DFT results

BaRuSn3 (I4mm)
functional: r2SCAN
reflectance at 450 nm: 42 %
reflectance at 550 nm: 48 %
reflectance at 633 nm: 51 %
reflectance at 650 nm: 53 %

Nb3Au2 (I4/mmm)
functional: r2SCAN
reflectance at 450 nm: 52 %
reflectance at 550 nm: 60 %
reflectance at 633 nm: 65 %
reflectance at 650 nm: 66 %